* BaBr6NaNp (P-31c), Mössbauer signal from 237Np nuclei: r2SCAN isomeric shift of Np referred to NpAl2 29 mm/s